Computed values

- 4H-silicon carbide, (0001)-plane biaxial strain: -3.6%: GFN1-xTB (tight binding) E_strain 47.88 meV atom⁻¹, ⟨σ∥⟩ (tension positive) -19.85 GPa
- cubic zinc sulphide, uniaxial [001] strain of -1%: PBEsol+D3(BJ) E_strain 0.339 meV atom⁻¹, σ_uniaxial (tensile > 0) -0.554 GPa
- LiO (P-6m2), +3% shear strain between [0001] and [11-20]: PET-OMat-S (machine-learned potential) E_strain 0.131 meV atom⁻¹, shearing stress 0.153 GPa
- monoclinic K2LaYO4 (No. 10), [010], [001] shear strain component = +3.38%: vdW-DF3-opt2 E_strain 2.120 meV atom⁻¹, shearing stress 1.169 GPa
- trigonal HfSiC2 (No. 156), uniaxial [0001] strain of -1%: OFR2 E_strain 0.711 meV atom⁻¹, σ_uniaxial (tensile > 0) -1.600 GPa
- rhombohedral Ba4As2HBr (No. 166), (0001)-plane biaxial strain: -1.5%: r2SCAN meta-GGA E_strain 2.352 meV atom⁻¹, ⟨σ∥⟩ (tension positive) -0.721 GPa
- face-centered cubic gold, (111)-plane biaxial strain: +3%: r2SCAN meta-GGA (remark: doubtful) E_strain 7.638 meV atom⁻¹
- Sb2O5 (Fdd2), -2% biaxial strain in the (001) plane: r2SCAN meta-GGA E_strain 4.089 meV atom⁻¹, ⟨σ∥⟩ (tension positive) -2.203 GPa
- TiO (P-62m), +4.5% biaxial strain in the (0001) plane, other dimensions held: PET-OMat-S (machine-learned potential) E_strain 61.39 meV atom⁻¹, ⟨σ∥⟩ (tension positive) 18.63 GPa
- rhombohedral Mg2ScTaO6 (No. 146), (0001)-plane biaxial strain: +1.5%: MACE-MPA-0 (machine-learned potential) E_strain 5.039 meV atom⁻¹, ⟨σ∥⟩ (tension positive) 4.676 GPa
- CdHg5Te6 (P3m1), +0.8% uniaxial strain along [0001]: DFT (PBEsol) E_strain 0.356 meV atom⁻¹, σ_uniaxial (tensile > 0) 0.424 GPa
- trigonal CoAuCu (No. 156), (11-20)-plane biaxial strain: +2%: MACE-MPA-0 (machine-learned potential) E_strain 7.453 meV atom⁻¹, ⟨σ∥⟩ (tension positive) 4.187 GPa
- HgTe (P3221), +1% biaxial strain in the (11-20) plane: optB88-vdW E_strain 0.921 meV atom⁻¹, ⟨σ∥⟩ (tension positive) 0.456 GPa
- orthorhombic La2Ag4ZnIn3 (No. 38), [100], [010] shear strain component = +2.25%: PET-OMAD-S (machine-learned potential) E_strain 0.674 meV atom⁻¹, shearing stress 0.410 GPa
- monoclinic Na2NiZnO4 (No. 10), uniaxial [100] strain of -2.4%: PET-MAD-S 1.6 (machine-learned potential) E_strain 3.685 meV atom⁻¹, σ_uniaxial (tensile > 0) -4.963 GPa
- alpha-silicon nitride (No. 159), [0001], [11-20] shear strain component = +2.25%: GFN1-xTB (tight binding) E_strain 1.486 meV atom⁻¹, shearing stress 1.852 GPa
- tetragonal CaPb2SnTe4 (No. 123), (001)-plane biaxial strain: +2.4%: DFT-LDA E_strain 14.29 meV atom⁻¹, ⟨σ∥⟩ (tension positive) 2.833 GPa
- L12 Mn3Ge (No. 221), (001)-plane biaxial strain: -2%: PET-OMat-S (machine-learned potential) E_strain 4.856 meV atom⁻¹, ⟨σ∥⟩ (tension positive) -3.400 GPa
- monoclinic Rb2NaInI4 (No. 10), (100)-plane biaxial strain: +1.5%: r2SCAN meta-GGA E_strain 0.949 meV atom⁻¹, ⟨σ∥⟩ (tension positive) 0.225 GPa
- LiLa2CuO2S2 (P-4m2), +1.6% biaxial strain in the (100) plane: r2SCAN meta-GGA E_strain 4.319 meV atom⁻¹, ⟨σ∥⟩ (tension positive) 2.466 GPa
- monoclinic AlBN2 (No. 8), (100)-plane biaxial strain: -0.5%: rev-vdW-DF2 E_strain 0.806 meV atom⁻¹, ⟨σ∥⟩ (tension positive) -2.726 GPa
- tetragonal Mg3Pt2Au (No. 123), (110)-plane biaxial strain: -0.75%: PET-OMAD-S (machine-learned potential) E_strain 1.019 meV atom⁻¹, ⟨σ∥⟩ (tension positive) -1.379 GPa
- β-gallium(III) oxide (No. 12), uniaxial [010] strain of -2%: GFN1-xTB (tight binding) E_strain 2.429 meV atom⁻¹, σ_uniaxial (tensile > 0) -3.445 GPa
- SiP (P-3m1), +2% biaxial strain in the (0001) plane: optB88-vdW E_strain 9.079 meV atom⁻¹, ⟨σ∥⟩ (tension positive) 3.369 GPa